formula  space group  system  method  remark  result
Ni2O(OH)2  #166  -  derived from the RPA on the spins' coupling (on r2SCAN+U's orbitals)  -  EFM − E_AFM for the lowest antiparallel configuration (RPA) 53 meV per magnetic atom
CrTh2N4  I4/mmm  (114) surface  r²SCAN  -  E_surf 1.34 J/m²
Cr2TiNb10VO8  #123  -  r²SCAN  -  enthalpy of formation -1.55 eV/atom
TaReB  #46  -  r²SCAN  -  mass density 16.77 g/cm³; E_compound − E_competing phases 154 meV per atom; cohesive energy (E_coh) 7.72 eV/atom; DOS at the Fermi level 0.54 per eV per atom
MnPt2AsF3  #7  -  r2SCAN+rVV10  -  maximum local magnetic moment 4.24 Bohr magnetons; magnetization 0.00 T; abs(P(EF)) 0.00 %; energy change from FM to the most stable non-FM ordering -22 meV per magnetic atom
CaCoCrVSe6  #8  -  r²SCAN  the magnetic order is undecided  magnetic moment per atom 0.43 μB/atom
AlTh2ON3  #107  -  r²SCAN  -  enthalpy of formation -2.16 eV/atom
Fe2Se3 (iron(III) selenide)  #15  -  r²SCAN  -  maximum local magnetic moment 3.24 Bohr magnetons; magnetization 0.00 T; energy change from FM to the most stable non-FM ordering -365 meV per magnetic atom
MgSi7As2  I-4m2  -  r2SCAN+rVV10  -  incompressibility 84 GPa
NaEuNb2O6  #225  -  r2SCAN+DMFT at 600 K with no 4f levels on divalent Eu  -  DMFT mass enhancement 1/Z 1.20
NiAs-type vanadium monotelluride  -  -  r2SCAN+rVV10  -  E_compound − E_competing phases -76 meV per atom
Fe2OsAl  P4/nmm  -  r2SCAN with spin-orbit coupling, self-consistent  -  MCA constant K from self-consistent r2SCAN calculations -14.92 MJ/m³; self-consistent r2SCAN magnetic anisotropy energy per magnetic atom -2.356 meV
BaSnNbN3  #33  -  r2SCAN+rVV10  -  magnetic moment per atom 0.00 μB/atom
Hf2Mn3Ge  #166  -  r²SCAN  -  mass density 10.45 g/cm³; E_compound − E_competing phases 91 meV per atom; cohesive energy (E_coh) 4.70 eV/atom; DOS at the Fermi level 0.72 per eV per atom
Sr3C4Te  C2/m  -  derived from diffusion Monte Carlo on cohesion (with LDA's fixed nodes) and from the RPA on formation and cohesion (on r2SCAN's orbitals)  -  cohesive-energy deficit in the random-phase approximation (RPA) 0.27 eV/atom
HfMnSn2  Cmmm  -  r²SCAN  -  magnetic moment per atom 0.00 μB/atom